First-principles data

PtCuNi (F-43m), neutral vacant copper site, 24-atom host supercell / rSCAN (remark: doubtful) / mean density of states in a window of roughly ±0.4 eV centred on EF: 0.866 states/eV per atom / spin polarization near EF: -59.22 %